{"formula": "stannite-type Cu2ZnGeTe4", "case": "under uniaxial strain of -1.5% in the [110] direction", "xc": "PBEsol", "volume [Å³/atom]": 26.4}
{"formula": "InGaF6", "sg": "R-3", "xc": "PBEsol", "bulk modulus [GPa]": 26}
{"formula": "ZrZnSn2", "sg": "P4/mmm", "xc": "r2SCAN", "lowest optical phonon at the zone centre (negative if imaginary) [cm⁻¹]": 65.37}
{"formula": "Ba2ScTaO6", "sg": "P4/mmm", "xc": "r2SCAN+D3(BJ)-ATM", "volume [Å³/atom]": 13.9}
{"formula": "LaZn3Ge", "sg": "I4mm", "xc": "r2SCAN", "density of states within about 0.2 eV of the Fermi level [states/eV per atom]": 0.236}
{"formula": "FrRuCl2F4", "sg": "P-1", "xc": "PBEsol", "remark": "not the ground state; doubtful", "hole mass (harmonic mean over directions) [m_e]": 1.897}
{"formula": "ZrPdIn", "sg": "Cmcm", "xc": "PBEsol", "bulk modulus [GPa]": 127}
{"formula": "CuInSe2", "sg": "R3m", "experiment": "CuInSe2 (I-42d): formation enthalpy -200 kJ/mol", "xc": "LDA", "energy of formation [eV/atom]": -0.36}
{"formula": "ZrPdGe", "sg": "P6_3mc", "xc": "MS2", "volume [Å³/atom]": 17.4}
{"formula": "Ba6ZrSe8", "sg": "Fm-3m", "xc": "PET-OMAD-S+D3(BJ) (machine-learned potential)", "bulk modulus [GPa]": 39}
{"formula": "Hf2VRu", "sg": "P4/mmm", "xc": "WC", "remark": "not the ground state", "density of states within about 0.2 eV of the Fermi level [states/eV per atom]": 1.220, "mean Fermi velocity [10⁵ m/s]": 3.259, "spin polarisation near the Fermi level [%]": -19.48, "largest spin moment on one atom [μB]": 0.927}
{"formula": "CaSnSeO6", "sg": "P312", "xc": "HSE06", "volume [Å³/atom]": 12.6}
{"formula": "Na2MnSnI6", "sg": "R3", "xc": "LDA", "volume [Å³/atom]": 34.6}
{"formula": "CdZn2Se2Te", "sg": "P3m1", "xc": "HSE06", "calculated smallest direct gap [eV]": 0.751}
{"formula": "H6O2ICl", "sg": "R3m", "xc": "rVV10", "calculated smallest direct gap [eV]": 4.098}
{"formula": "CaCu", "sg": "Cmcm", "case": "lattice parameters set to CaAu values", "xc": "r2SCAN-L", "density of states within about 0.2 eV of the Fermi level [states/eV per atom]": 0.556, "mean Fermi velocity [10⁵ m/s]": 5.487}